With r2SCAN, we obtain for the O atom (of those within 4 Å) whose 1s level changes most at an O vacancy holding one H (charge -1; with two electrons trapped on metals) in amorphous In-Ga-Zn oxide (In:Ga:Zn = 3:2:1) (remark: such values missed their lab check; a learned potential made the glass; most sites may ionize in a larger cell; some sites include a lasting rearrangement of the glass; most sites are probably less stable than at charge +1) a 6-site mean of the magnitude of C_Q = eQV_zz/h for O-17 of 3.47 MHz, a smallest absolute ¹⁷O quadrupole coupling constant C_Q among 6 sites of 2.46 MHz, an unsigned ¹⁷O QCC (C_Q), max. over 6 sites of 4.97 MHz and a 1σ spread in the magnitude of C_Q(¹⁷O) across 6 sites of 1.06 MHz.
With r2SCAN, we obtain for a hydroxyl's O at interstitial H (charge -1; with two electrons trapped on metals) in amorphous multicomponent oxide with In, Ga and Zn cations in a mole ratio of 1:2:1 (remark: such values missed their lab check; a learned potential made the glass; some sites may ionize in a larger cell; most sites include a lasting rearrangement of the glass; most sites are probably less stable than at charge +1) a 16-site mean of the magnitude of C_Q = eQV_zz/h for O-17 of 5.75 MHz, a smallest absolute ¹⁷O quadrupole coupling constant C_Q among 16 sites of 3.66 MHz, an unsigned ¹⁷O QCC (C_Q), max. over 16 sites of 7.67 MHz, a 1σ spread in the magnitude of C_Q(¹⁷O) across 16 sites of 1.09 MHz, a site-averaged magnitude of C_Q for ¹⁷O coordinated to 1 Ga and 1 Zn (3 sites) of 6.53 MHz and a site-averaged magnitude of C_Q for ¹⁷O coordinated to 1 In and 1 Ga (5 sites) of 5.47 MHz.
Calculations on the O atom (of those within 4 Å) whose 1s level changes most at interstitial H (charge -1) in amorphous In-Ga-Zn oxide (In:Ga:Zn = 2:2:1) with HSE06 on r2SCAN geometries (remark: such values missed their lab check; a learned potential made the glass; some sites aren't minima in HSE06; some sites include a lasting rearrangement of the glass; most sites probably have a lower form) yield a 32-site mean of the magnitude of C_Q = eQV_zz/h for O-17 of 4.22 MHz, a smallest absolute ¹⁷O quadrupole coupling constant C_Q among 32 sites of 1.47 MHz, an unsigned ¹⁷O QCC (C_Q), max. over 32 sites of 6.42 MHz, a 1σ spread in the magnitude of C_Q(¹⁷O) across 32 sites of 1.44 MHz, a site-averaged magnitude of C_Q for ¹⁷O coordinated to 2 In and 1 Ga (3 sites) of 5.15 MHz and a size of the quadrupole coupling C_Q of ¹⁷O (mean over the 3 sites where it's bonded to 3 In) of 5.23 MHz.
With HSE06 on r2SCAN geometries, we obtain for a hydroxyl's O at interstitial H (charge -1; with two electrons trapped on metals) in amorphous In-Ga oxide (In:Ga = 2:1) (remark: such values missed their lab check; a learned potential made the glass; some sites may ionize in a larger cell; some sites aren't minima in HSE06; some sites include a lasting rearrangement of the glass; most sites are probably less stable than at charge +1) a 8-site mean of the magnitude of C_Q = eQV_zz/h for O-17 of 4.94 MHz, a smallest absolute ¹⁷O quadrupole coupling constant C_Q among 8 sites of 3.59 MHz, an unsigned ¹⁷O QCC (C_Q), max. over 8 sites of 6.79 MHz and a 1σ spread in the magnitude of C_Q(¹⁷O) across 8 sites of 1.26 MHz.